First-principles data

Calculations on the second transition state in the aqueous cleavage of the Ge-N bond of GeF3-NHGe(OH)3 (a cluster model of the oxidised surface of a nitride of Ge) by OH⁻ (3 further explicit waters, etchant at 1 mol/L, associative path; at this point: 2 H transfers) with B3LYP-D4/C-PCM yield a Ge–N(leaving group) distance of 1.815 Å and a magnitude of the imaginary vibrational frequency of 905 cm-1.

With B3LYP-D4/C-PCM, we obtain for the first transition state in the aqueous cleavage of the Ge-N bond of GeF3-NH2 (a cluster model of the oxidised surface of a nitride of Ge) by OH⁻ (3 further explicit waters, etchant at 1 mol/L, associative path; at this point: Ge-O forms and H transfer) a Ge–N(leaving group) distance of 1.779 Å, a magnitude of the imaginary vibrational frequency of 53 cm-1, a length of the forming Ge–O bond of 3.386 Å and an angle θ between the incipient bond and the bond to the leaving group (LG) of 83 °.